First-principles data

| Compound | Space group | Case | Theory | Remark | Result | lab value |
|---|---|---|---|---|---|---|
| Au6LiAg | Cmmm | +1.5% strain applied along the [010] axis | PBEsol+D3(BJ) | - | DOS within ~0.2 eV of E_F 0.274 states/eV per atom | - |
| B2NSb | R3m | - | rVV10 | - | DOS within ~0.2 eV of E_F 0.134 states/eV per atom | - |
| hafnium indium carbide | R-3m | - | LDA (VWN) | - | DOS within ~0.2 eV of E_F 0.246 states/eV per atom; ⟨v_F⟩ 6.132 10⁵ m/s | - |
| Hf2ZrVN4 | P3m1 | on the lattice of Hf2ZrTaN4 | HSE06 | - | DOS within ~0.2 eV of E_F 0.334 states/eV per atom | - |
| Mg3AuAg2 | P4/mmm | - | r²SCAN | - | DOS within ~0.2 eV of E_F 0.279 states/eV per atom; direction-averaged Drude plasma frequency 8.013 eV; basal-plane Drude plasma energy ħω_p 8.168 eV; Drude plasma energy ħω_p along the c axis 7.696 eV; ⟨ρλ⟩ (orientational average) 10.04 10⁻¹⁶ Ω m²; product of resistivity and electron mean free path in the ab plane 9.648 10⁻¹⁶ Ω m² | - |
| ScMoV4 | F-43m | - | HISS | - | DOS within ~0.2 eV of E_F 1.498 states/eV per atom | - |
| CrAl | Pm-3m | - | GW (G0W0 from PBEsol) | not the ground state | DOS within ~0.2 eV of E_F 0.515 states/eV per atom; spin polarisation in the vicinity of the Fermi level -11.63 % | - |
| Nb3RuCN3 | Pm | - | r²SCAN | - | DOS within ~0.2 eV of E_F 0.365 states/eV per atom | - |
| Zr2BS MAX phase | - | - | r²SCAN | - | DOS within ~0.2 eV of E_F 0.399 states/eV per atom | - |
| LaNiAl3 | I-4m2 | constrained to the LaNiGa3 lattice | rMS-RPBEl | - | DOS within ~0.2 eV of E_F 0.537 states/eV per atom | - |
| Cu3Au-type MnNi3 | - | -0.8% equibiaxial strain in (001) | PBEsol | - | DOS within ~0.2 eV of E_F 1.145 states/eV per atom; ⟨v_F⟩ 2.371 10⁵ m/s; spin polarisation in the vicinity of the Fermi level 14.89 %; maximum atom-resolved spin moment 3.024 μB; strain energy per atom 1.257 meV per atom; half-trace of the in-plane stress tensor (compression negative) -2.365 GPa | unstrained MnNi3 (Pm-3m): ordered moment = 3.18 μB (for Mn, ordered alloy, average Mn moment) |
| RhCuTe4 | P2/m | at 2 GPa | r²SCAN+SOC | - | DOS within ~0.2 eV of E_F 0.362 states/eV per atom | - |